According to DFT-PBEsol, rhombohedral Ni3PtAs8 (space group R-3) has a theoretical density of 8.340 g/cc, an average distance from each atom to its closest neighbor of 2.378 Å, a lattice constant a of 8.181 Å, a length of lattice vector c of 10.00 Å, an average distance from Pt to its 6 nearest neighbors of 2.480 Å and an average distance from Ni to its 6 nearest neighbors of 2.378 Å.